Within PET-OMAD-S (machine-learned potential), zincblende magnesium selenide ((111)-plane biaxial strain: -1.2%) is found to have an average volume per atom of 26 A^3/atom.
ZnCd2C3N6 [C2/m] (+1% biaxial strain in the (010) plane) was studied in r²SCAN, where its average volume per atom equals 12 A^3/atom.
tetragonal SnSi₅ [I4̄m2] was studied in HSE06, where its calculated Eg equals 0.9 eV.
tetragonal HgPbS₂ [P4̄m2] was studied in GLLB-SC, where its electron band mass equals 0.31 m_e.
Within SevenNet-0 (machine-learned potential), orthorhombic TiMoRuPt [Ama2] is found to have a lowest q = 0 optical phonon frequency ν_opt (minus sign if imaginary) of 68.44 cm-1.
CsAu2RhCl6 [R-3] was studied in GGA-PBEsol, where its average volume per atom equals 29 A^3/atom.
Within GGA-PBEsol, Y4Si3Ge [Cm] is found to have a lowest q = 0 optical phonon frequency ν_opt (minus sign if imaginary) of 111.1 cm-1.
rhombohedral ScBS₃ [R3̄c] was studied in PET-MAD-S 1.6 (machine-learned potential), where its elastic modulus C44 equals 35.79 GPa, its VRH Poisson's ratio equals 0.296, its longitudinal sound speed in the polycrystalline material equals 6.939 km/s, its vt (polycrystal) equals 3.735 km/s and its θD from the mean sound velocity equals 462.9 K.